DFT results

Sn-doped polar orthorhombic Hf0.5Zr0.5O2 (Pca2₁) with Sn on 6.25% of cation sites, (111) film, in-plane biaxial strain +2%, a single quasi-random Hf15Zr15Sn2O64 configuration; r2SCAN+rVV10; mass density 8.022 g/cc; effective polar phonon frequency 286 cm-1
uncovered (0001) face of ruthenium, N atom (bonded to 2 C and Mo, and to Ru of the surface) of intact adsorbed Mo(NtBu)2(NMe2)2, θ = 0.63 nm⁻²; r2SCAN ΔSCF on r2SCAN+rVV10 geometries (remark: its lab check passed, but had no case like this; partly dissociated, with a bond stretched by over 18%); BE(N 1s) relative to the Fermi edge with single-line experimental calibration 397.88 eV
3C-SiC (space group F-43m), Mg on Si's site, net spin 3 μB at charge +1 and 2 μB at charge 0; DD-r2SCAN + one-dimensional multiphonon theory with HSE06 coupling (remark: from an extrapolated curve; other routes probably dominate; such values missed their lab check badly, and real capture can be far faster); electron capture cross-section σn at 300 K via direct multiphonon emission, defect charge q = +1 before capture 2.2e-24 cm²
hydroxylated bixbyite Y2O3 (111) surface, bridging OH density 3.1 nm⁻², following replacement of 0.5 OH nm⁻² by Br, 1.94 nm^2 surface supercell; r2SCAN+rVV10 (remark: from a provisional projection); arithmetic mean of the Br-Y ICOHP over added Br atoms bonded to 3 Y -1.83 eV; mean ICOBI per Br–Y bond, added Br with 3 Y neighbours 0.29